Crystal; Space group; Functional; Lowest zone-center optical phonon frequency (negative if imaginary) [cm-1]
MoPt; P4/mmm; hybrid DFT (HSE06); 132.1
In4NP2Bi; P3m1, no. 156; DFT-PBEsol; 18.45